- MoFeB2 [Pnma]: SevenNet-l3i5 (machine-learned potential) atomic volume 9.3 A^3/atom
- NbRu3 [I4/mmm], -3.6% uniaxial strain parallel to [001]: HSE06 calculated bandgap 0.00 eV [lab value: unstrained NbRu3 (phase not stated): band gap = 0 eV (a metal, no gap)]
- CoPd [Pnma]: r²SCAN+rVV10 net spin moment 1.18 μ_B/atom [lab value: CoPd (Fm-3m): saturation moment per atom = 1.16 μB (extrapolated to 0 K and infinite field, magnetic induction)]
- Mg6NiGa2 [P-62m]: HSE06 formation energy from the elements -0.15 eV per atom
- ScSbSe3 [P21/m]: SevenNet-l3i5+D3(BJ) (machine-learned potential) bulk modulus B_0 35 GPa
- ordered Ga0.8Al0.2As [I-4], (001)-plane biaxial strain: +1%: MACE-MPA-0 (machine-learned potential) (remark: without LO-TO splitting) top zone-centre optical mode 321 cm⁻¹
- Lu3ScSb4 [Pm-3m], -3% uniaxial strain parallel to [111]: rMS-RPBEl (remark: doubtful) energy difference ΔE with respect to the unstrained lattice 2.875 meV atom⁻¹
- Mg3Y3RhCuZn [P-62m]: PET-OMat-S (machine-learned potential) arithmetic mean of the Voigt and Reuss shear moduli 24.99 GPa, Hill-averaged Young's modulus 65.57 GPa, maximum phonon frequency at Γ (simulation cell) 278.4 cm⁻¹, energy relative to the P-6 ordering 5.454 meV atom⁻¹, Poisson's ratio (Voigt–Reuss–Hill average) 0.312, longitudinal sound speed in the polycrystalline material 4.342 km s⁻¹